DFT results

r²SCAN run on low-density a-InGaZnO4 model with ρ = 5.53 g·cm⁻³, In atom (with a share of the trapped electrons; neighbours O at 2.22, 2.28, 2.34, 2.40 and 2.43 Å; nearest metal In at 3.03 Å; 2.95 Å from the defect) at interstitial H (charge -1; as a hydroxyl; nearest metals In at 2.6 Å, In at 2.7 Å, In at 2.9 Å, Ga at 3.1 Å and In at 3.3 Å) (remark: a learned potential made the glass; metals trap two of the electrons, and in HSE06 such forms are almost never as stable as charge +1) finished: n_s(defect) − n_s(no defect) within the same atom's sphere = 0.15